First-principles data

non-crystalline InGaZnO4, O atom (bonded to 1 Ga and 2 Zn; 2.62 Å from the defect) at an O vacancy holding one H (charge +1; as H on metal; the missing O was bonded to 1 In, 1 Ga and 2 Zn; nearest metals Zn at 2.1 Å, Ga at 2.1 Å, In at 2.1 Å, Zn at 2.3 Å and Zn at 3.3 Å) / HSE06 on r2SCAN geometries (remark: such values missed their lab check; a learned potential made the glass) / quadrupole coupling C_Q of ¹⁷O 4.63 MHz